Compound & Symmetry & Case & Method & Remark & Result \\
\hline
RuFeP₄ (110) surface & P2/m & 9.7-Å-thick slab & r2SCAN & - & mean distance to the nearest neighbour 2.218 Å; distance between the film's outermost nuclei 8.027 Å; shortest distance between two atoms 2.139 Å \\
wurtzite cadmium oxide (101̄0) surface & P6₃mc & 12.6-Å-thick slab & HSE06 & - & mean distance to the nearest neighbour 2.141 Å; distance between the film's outermost nuclei 10.42 Å; shortest distance between two atoms 2.072 Å \\
Hf₂TiC₂ (100) surface & C2/m & 9.5-Å-thick slab & r2SCAN & - & mean distance to the nearest neighbour 2.120 Å; distance between the film's outermost nuclei 7.971 Å; shortest distance between two atoms 1.976 Å \\
YbCeSe₃ (100) surface & Cmcm & 4.0-Å-thick slab & PBEsol & - & mean distance to the nearest neighbour 2.787 Å; distance between the film's outermost nuclei 3.157 Å; shortest distance between two atoms 2.748 Å \\
MoCo₂ (001) surface & Cmcm & 8.2-Å-thick slab & PBEsol & - & mean distance to the nearest neighbour 2.438 Å; distance between the film's outermost nuclei 6.125 Å; shortest distance between two atoms 2.429 Å \\
Au₅Sn₂Sb₂ (010) surface & C2/m & 6.7-Å-thick slab & PBEsol & - & mean distance to the nearest neighbour 2.720 Å; distance between the film's outermost nuclei 5.392 Å; shortest distance between two atoms 2.668 Å \\
Ca4PbTe5 & I4/mmm & (100) surface, 9.0 Å film & r2SCAN & - & mean distance to the nearest neighbour 3.070 Å; distance between the film's outermost nuclei 7.287 Å; shortest distance between two atoms 3.031 Å \\
Mn₄AuC₂As (112̄0) surface & P6̄m2 & 4.4-Å-thick slab & r2SCAN & - & mean distance to the nearest neighbour 2.094 Å; distance between the film's outermost nuclei 3.976 Å; shortest distance between two atoms 1.908 Å \\
Ca2LaCu & P4mm & (110) surface, 5.1 Å film & r2SCAN & - & mean distance to the nearest neighbour 3.021 Å; distance between the film's outermost nuclei 2.656 Å; shortest distance between two atoms 2.757 Å \\
U₂Ni₂In (100) surface & P4/mbm & 11.2-Å-thick slab & PBEsol & doubtful & mean distance to the nearest neighbour 2.594 Å; distance between the film's outermost nuclei 9.635 Å; shortest distance between two atoms 2.489 Å \\
Hf2NbGe & P4/mmm & (110) surface, 7.4 Å film & r2SCAN & - & mean distance to the nearest neighbour 2.854 Å; distance between the film's outermost nuclei 5.441 Å; shortest distance between two atoms 2.815 Å \\
Mg3Hf2 & R-3m & (11-20) surface, 6.3 Å film & r2SCAN & - & mean distance to the nearest neighbour 3.037 Å; distance between the film's outermost nuclei 4.675 Å; shortest distance between two atoms 2.916 Å \\
MnNi4Ge & - & (100) film, about 11 Å thick (on the ordered crystal's own axes), with Au for the outermost Ni & PBEsol & - & mean distance to the nearest neighbour 2.464 Å; height between the outermost atoms 11.68 Å; distance from a replaced site to the nearest atom of the rest of the film 2.613 Å \\
Y₄Pd₂Ag (101̄1) surface & R3̄m & 12.6-Å-thick slab & r2SCAN & - & mean distance to the nearest neighbour 2.889 Å; distance between the film's outermost nuclei 11.61 Å; shortest distance between two atoms 2.770 Å \\
HfAu5 & Cmmm & (010) surface, 6.0 Å film & r2SCAN & - & mean distance to the nearest neighbour 2.826 Å; distance between the film's outermost nuclei 3.940 Å; shortest distance between two atoms 2.817 Å \\
CoAl₃ (101̄0) surface & P3̄m1 & 14.6-Å-thick slab & r2SCAN & - & mean distance to the nearest neighbour 2.480 Å; distance between the film's outermost nuclei 12.90 Å; shortest distance between two atoms 2.359 Å \\
Fe₂PtPdNi₂ (110) surface & P4/mmm & 11.1-Å-thick slab & r2SCAN & - & mean distance to the nearest neighbour 2.477 Å; distance between the film's outermost nuclei 9.640 Å; shortest distance between two atoms 2.372 Å \\
Au₄Ag₅In & - & thin (100)-oriented layer, thickness ≈ 7 Å, indices referred to the ordered cell, Li substituted for the outermost Ag & PBEsol & - & mean distance to the nearest neighbour 2.765 Å; height between the outermost atoms 5.727 Å; distance from a replaced site to the nearest atom of the rest of the film 2.779 Å \\
MgIr₂Zn₆ (112̄0) surface & R3̄m & 10.9-Å-thick slab & r2SCAN & - & mean distance to the nearest neighbour 2.490 Å; distance between the film's outermost nuclei 9.809 Å; shortest distance between two atoms 2.384 Å \\
AgSn₂Bi (100) surface & P2₁/m & 7.9-Å-thick slab & PBEsol & - & mean distance to the nearest neighbour 2.902 Å; distance between the film's outermost nuclei 6.247 Å; shortest distance between two atoms 2.850 Å \\
Ag₂Cr₂SnS₆ (010) surface & C2/m & 10.7-Å-thick slab & r2SCAN & - & mean distance to the nearest neighbour 2.355 Å; distance between the film's outermost nuclei 9.205 Å; shortest distance between two atoms 2.274 Å \\
Rb₂CaBr₄ (010) surface & C2/m & 10.8-Å-thick slab & HSE06 & - & mean distance to the nearest neighbour 2.974 Å; distance between the film's outermost nuclei 10.01 Å; shortest distance between two atoms 2.737 Å \\
Hf₄RhPd (100) surface & Cmmm & 4.6-Å-thick slab & r2SCAN & - & mean distance to the nearest neighbour 2.637 Å; distance between the film's outermost nuclei 2.269 Å; shortest distance between two atoms 2.570 Å \\
SrIn₂I₄ (100) surface & C2/m & 6.1-Å-thick slab & HSE06 & - & mean distance to the nearest neighbour 3.223 Å; distance between the film's outermost nuclei 4.169 Å; shortest distance between two atoms 3.193 Å \\
Zr₈CN₂ (001) surface & C2/m & 9.7-Å-thick slab & r2SCAN & - & mean distance to the nearest neighbour 2.229 Å; distance between the film's outermost nuclei 7.606 Å; shortest distance between two atoms 2.197 Å \\
CaAl2O4 & P21/m & (010) surface, 7.5 Å film & HSE06 & - & mean distance to the nearest neighbour 1.929 Å; distance between the film's outermost nuclei 5.746 Å; shortest distance between two atoms 1.822 Å \\
Rb2KTcO4 & I-4 & (100) surface, 15.8 Å film & r2SCAN & - & mean distance to the nearest neighbour 2.157 Å; distance between the film's outermost nuclei 14.78 Å; shortest distance between two atoms 1.778 Å \\
Nb₂PdAl₃ (101̄0) surface & P6₃/mmc & 4.5-Å-thick slab & r2SCAN & - & mean distance to the nearest neighbour 2.556 Å; distance between the film's outermost nuclei 3.136 Å; shortest distance between two atoms 2.511 Å \\
Ir5Pt & Cmmm & (100) surface, 5.8 Å film & r2SCAN & - & mean distance to the nearest neighbour 2.649 Å; distance between the film's outermost nuclei 3.744 Å; shortest distance between two atoms 2.634 Å \\
La₂CoPtGe₄ (010) surface & Amm2 & 8.6-Å-thick slab & r2SCAN & - & mean distance to the nearest neighbour 2.558 Å; distance between the film's outermost nuclei 6.889 Å; shortest distance between two atoms 2.295 Å \\
Mg4Rh5Ge & P4/mmm & (110) surface, 4.3 Å film & r2SCAN & - & mean distance to the nearest neighbour 2.588 Å; distance between the film's outermost nuclei 2.785 Å; shortest distance between two atoms 2.526 Å \\
RhPdAs & - & thin (100)-oriented layer, thickness ≈ 8 Å, indices referred to the ordered cell, Ir substituted for the outermost Rh & PBEsol & - & mean distance to the nearest neighbour 2.410 Å; height between the outermost atoms 6.086 Å; distance from a replaced site to the nearest atom of the rest of the film 2.395 Å \\